DFT results

Formula, System, Method, Remark, one third of the trace of the static dielectric tensor at fixed strain, Lowest principal static dielectric constant at constant strain, Second-largest principal static permittivity at constant strain, Largest principal static dielectric constant at fixed strain
tetragonal (P42/nmc) Hf0.5Zr0.5O2 with Co on 3.12% of the cation sites and compensating vacancies on 1.56% of the O sites, "stress-free, one quasi-random Zr16Hf15CoO63 cell", LDA, "the same calculation in r2SCAN+rVV10 missed its lab check; the cell is held, and may deform if free", 44.8, 20.3, 55.5, 58.6
"monoclinic (P21/c) HfO2 with Gd on 6.25% of the cation sites, Ce on 3.12% of the cation sites and compensating vacancies on 1.56% of the O sites", "stress-free, one quasi-random Hf29Gd2CeO63 cell", LDA, -, 18.2, 15.3, 18.9, 20.3